Calculated properties

Task: estimate the r²SCAN+rVV10 result for a RbLuO2(10-14) slab [R-3m] (remark: about 2.5 eV less on a face of like energy).
Answer: semilocal ionization energy 3.75 eV and electron affinity E_ea calculated with a semilocal XC functional 0.00 eV